Calculations on a (0001)-oriented surface of NaAs4O6Br (P6/mmm) with band alignment in G0W0 (on r2SCAN's bands) yield a G₀W₀ ionisation potential (IP) of 7.57 eV and a G0W0 electron affinity of the most stable surface of 2.22 eV.
Calculations on a (0001)-oriented surface of PbBiSbO6 (P312) with band alignment in G0W0 (on r2SCAN's bands) yield a G₀W₀ ionisation potential (IP) of 6.43 eV and a G0W0 electron affinity of the most stable surface of 3.58 eV.
Calculations on the (001) surface of InOBr (Pmmn) with band alignment in G0W0 (on r2SCAN's bands) yield a G₀W₀ ionisation potential (IP) of 8.84 eV and a G0W0 electron affinity of the most stable surface of 4.64 eV.
With band alignment in G0W0 (on r2SCAN's bands), we obtain for the (0001) surface of GaAlSeS2 (R-3m) a G₀W₀ ionisation potential (IP) of 8.46 eV and a G0W0 electron affinity of the most stable surface of 5.48 eV.
With band alignment in G0W0 (on r2SCAN's bands), we obtain for a (10-11)-oriented surface of CdSb2O6 (P-31m) a G₀W₀ ionisation potential (IP) of 9.57 eV and a G0W0 electron affinity of the most stable surface of 5.47 eV.
Calculations on a (001)-oriented surface of beta-vanadyl phosphate (Pnma) with band alignment in G0W0 (on r2SCAN's bands) yield a G₀W₀ ionisation potential (IP) of 8.98 eV and a G0W0 electron affinity of the most stable surface of 5.26 eV.
Calculations on a (010)-oriented surface of TlSbF8 (Cmmm) with band alignment in G0W0 (on r2SCAN's bands) yield a G₀W₀ ionisation potential (IP) of 13.03 eV and a G0W0 electron affinity of the most stable surface of 6.29 eV.
With band alignment in G0W0 (on r2SCAN's bands), we obtain for a (010)-oriented surface of olivine LiInGeO4 a G₀W₀ ionisation potential (IP) of 8.86 eV and a G0W0 electron affinity of the most stable surface of 3.75 eV.
Calculations on the (0001) surface of ZrMo2O8 (P-3m1) with band alignment in G0W0 (on r2SCAN's bands) yield a G₀W₀ ionisation potential (IP) of 10.21 eV and a G0W0 electron affinity of the most stable surface of 4.88 eV.